Computed values

In3GaN2As2 (Cm)
functional: LDA
remark: doubtful: it includes the strain energy of another functional's geometry
ΔEf: -0.13 eV/atom

tetragonal ScAgTe2 (P-421m)
functional: LDA
ΔEf: -0.80 eV/atom

LaRhAs (P63/mmc)
functional: HSE06
ΔEf: -1.34 eV/atom

Ta2CAs (R3m)
functional: PET-MAD-S 1.6 (machine-learned potential)
ΔEf: -0.66 eV/atom

tetragonal In2PtAg (P4/mmm)
functional: r2SCAN+SOC
ΔEf: -0.20 eV/atom

LaYPdGa (Amm2)
functional: optB88-vdW
ΔEf: -0.73 eV/atom

tetragonal Mo5IrAl2 (P-4m2)
functional: HSE06
remark: doubtful: it includes the strain energy of another functional's geometry
ΔEf: -0.24 eV/atom

Fe2Ni3Au (P4/mmm)
functional: r2SCAN
remark: doubtful: it relaxed to a cell whose proportions differ from the given one's by over 8%
ΔEf: 0.00 eV/atom

tetragonal AgInSnS4 (I-4)
functional: LDA
ΔEf: -0.47 eV/atom

orthorhombic Hg2ZnSeTe2 (Imm2)
functional: LDA
ΔEf: -0.25 eV/atom

Cs2CdO2 (I4/mmm)
functional: LDA
ΔEf: -1.40 eV/atom

MgRhZn (Imma)
functional: mBEEF
ΔEf: -0.48 eV/atom